Calculated properties

| Compound | Case | Theory | Remark | Result |
|---|---|---|---|---|
| the reaction O2* → 2 O* on Rh(111) precovered with 1.9 (Cp) per nm² | 1.57 nm² cell | rev-vdW-DF2 | this method missed its lab check on clean surfaces' barriers | reaction barrier measured from the adsorbed reactant 0.06 eV; ETS − E(separately adsorbed products) 2.61 eV |
| a-Si3N4 with an areal density of 4.3 per nm² for NH2 and 4.3 per nm² for NH | reaction [C4H10N]H* + RuO4 → [C4H10N]ORuO2(OH)* at a full inhibitor layer of butylamine (bound by BuNH2 → C4H11N*; 1.7 per nm²), 1.16 nm² surface unit cell | HSE06-D3(BJ)//r²SCAN+rVV10 | not checked against measurements; its edge-sharing tetrahedra may be unusually reactive; one patch of a glass that a learned potential made; the slab has a lower form | reaction energy from the separated reactants to the adsorbed products -2.90 eV |